Computed values

Crystal & Space group & Case & Theory & Remark & Result \\
\hline
amorphous HfO2 with 6.7 OH per nm² & - & N atom (in C4H12HfN2; bonded to 2 C and Hf, and to Hf of the surface) of the adsorbed product of the step O-H* + O-Hf(NMe2)3* → (O)2Hf(NMe2)2* + HNMe2 (earlier: Hf(NMe2)4 binds at O-H and loses NMe2 as HNMe2), coverage 0.84 per nm² & r2SCAN ΔSCF on r2SCAN+rVV10 geometries & its lab check passed, but had no case like this; one small patch, and a learned potential made the glass; the product may have lower forms & binding energy Eb of the nitrogen 1s level with respect to the vacuum level of the surface without adsorbates (calibrated to one measured line) 402.23 eV \\
w-AlN & - & (Be_Al–Mg_Al) defect complex, charge-state-specific ground-state geometry & DFT (r2SCAN) & not checked against measurements & relaxation volume for q = -1, EF at the VBM 0.7 Å³; relaxation volume (charge state -1, electron reservoir at the CBM) -6.0 Å³; gradient of formation energy against tensile biaxial strain, (001) plane, charge -1, p-type limit (EF at VBM) -166 meV/%; strain sensitivity of the defect formation energy under [100] uniaxial tensile stress, signed minimum over orientations (q = -1, Fermi level at VBM) -60 meV/%; strain coefficient of the formation energy (tension positive) for uniaxial loading along [100] with free lateral relaxation, most positive over orientations, charge -1, Fermi level at EV -57 meV/% \\
β-Ga2O3 & - & (C_O–S_O) defect complex, charge +1, spin 1/2, on the O site with 3 Ga at a mean 1.91 Å and the O site with 3 Ga at a mean 1.91 Å, about C1 symmetry, nucleus: Ga with 5 O at 1.92 to 2.02 Å, 2.64 Å from the atom with the most spin & DD-PBE0 on HSE06 geometries & this charge is never the stable one & ⁶⁹Ga nuclear quadrupole coupling eQV_zz/h 33.0 MHz; atomic spin population (Voronoi partitioning) 0.028 electrons \\
initially unpassivated aluminum (100) surface with bromine adsorbed to an areal density of 6.3 atoms/nm² & - & removal of one surface atom as AlBr(g), 1.27 nm² surface cell & RPBE//r2SCAN+rVV10 & not checked against measurements; a rebuilt layer, which a real surface needn't reach; an upper bound & removal energy at the easiest site found, with any ligands taken from the surface 1.54 eV \\
Al8SbAs7 & F-43m & Mg on Al's site, an ordered alloy, on the 16e site with 3 As + 1 Sb neighbours at a mean 2.49 Å & DFT (r2SCAN) & - & d_min(Mg–As), q = 0 2.52 Å; off-center displacement of Mg (charge state 0) 0.14 Å \\
diamond-cubic Ge & - & (B_Ge–V_Ge) defect complex, total magnetic moment 0 μB for q = -1 and 1 μB for q = -2 & hybrid DFT (HSE06) & the spin is unsure; the pair isn't bound at some charges; depends on the cell's size; from an extrapolated curve; such barriers missed their lab check, and real ones can be far lower & classical electron trapping barrier from configuration-coordinate potential energy curves, defect charge -1 before capture 0.21 eV \\
ZB InP & - & (Se_P–V_P) defect complex, charge +1, spin 1/2, about C1 symmetry, nucleus: P with 4 In at 2.55 to 2.56 Å, 2.55 Å from the atom with the most spin & PBEsol on HSE06 geometries & this charge is never the stable one & atomic spin population (Voronoi partitioning) 0.068 electrons \\
thermal ALD growth of Rh on the Rh(111) surface by alternating pulses of (η5-C5H4Et)Rh(CO)2 and NH3 & - & doses: 10 Pa for 2 s then 100 Pa for 10 s, with 5 s purges & a mean-field microkinetic model on rev-vdW-DF2 (worse than guessing on published processes) & this model missed its lab check; the model has no sink for the precursor's carbon, so any that stays limits growth; no growth of Rh, with solid C favoured; that may be false, as this functional puts deposition too far uphill & net Rh GPC at 300 °C 0.024 atoms/nm² \\
(2×1)-reconstructed Si(100) surface with each dimer atom capped by one F & - & Si atom (in C6H16NSi; bonded to 2 H and N, and to F of the surface) of reacted SiH3(NiPr2) (split into C6H16FNSi (with F from the slab, with no bond to the surface) and H (on Si)), coverage 0.85 × 10¹⁴ cm⁻² & r2SCAN ΔSCF on r2SCAN+rVV10 geometries & not checked against measurements; other products may be lower & Si 2p3/2 CLS (reference: Si bonded to 3 H and N in SiH3(NiPr2) gas) 0.69 eV; ground-state (initial-state) contribution to the Si 2p3/2 CLS relative to Si bonded to 3 H and N in gas-phase SiH3(NiPr2) 1.66 eV; relaxation part of the Si 2p3/2 core-level binding-energy shift relative to Si with 3 H and N neighbors in isolated gas-phase SiH3(NiPr2) -0.97 eV \\
otherwise clean GaN(10-10) having one magnesium atom in the nearest like top site not bonded to the site & - & reaction H* + H* → H2(g) (recombinative desorption) at two bonded surface atoms (Ga-H and N-H), 1.32 nm² surface cell & transition-state theory on r2SCAN+rVV10 & this method missed its lab check on barriers & common logarithm of the reaction rate constant over the barrier (s⁻¹) at T = 700 °C 2.0; common logarithm of the reaction rate constant over the barrier (s⁻¹) at T = 900 °C 3.9; common logarithm of the reaction rate constant over the barrier (s⁻¹) at T = 1100 °C 5.4 \\
a-InZnO (In:Zn = 1:2) & - & hydroxyl's H at an O vacancy holding two H (charge +2) & HSE06 on r2SCAN geometries & such values missed their lab check, which had only other elements; a learned potential made the glass & mean magnitude of the ²H quadrupolar coupling constant C_Q over 7 sites 0.242 MHz; min abs(C_Q) for ²H over 7 sites 0.187 MHz; largest ²H NMR quadrupolar coupling magnitude C_Q in a set of 7 sites 0.298 MHz; site-to-site variation in the absolute ²H quadrupole coupling constant C_Q (1σ, 7 sites) 0.044 MHz \\
a-InZnO (In:Zn = 5:1) & - & In atom (bonded to 5 O; 3.64 Å from the defect) at interstitial H (charge -1; as a hydroxyl; nearest metals Zn at 2.4 Å, In at 2.6 Å, In at 2.6 Å, In at 2.7 Å and In at 2.9 Å) & DFT (r2SCAN) & not checked against measurements; a learned potential made the glass; metals trap two of the electrons, and in HSE06 such forms are almost never as stable as charge +1; includes a lasting rearrangement of the glass; without the cell's charged background, about 0.2 eV higher per unit of positive charge; with the core hole its sign may differ & In 1s binding energy shift in the initial-state approximation, relative to the In mean in the pristine film 0.17 eV; defect-induced initial-state shift in the In 1s binding energy of the same atom 0.22 eV \\